Simulation summary

We ran DFT-r2SCAN on a Mg interstitial in 4H-silicon carbide (space group P6_3mc, hexagonal) and found that its dNN(Mg–C) at q = +2 is 2.03 Å.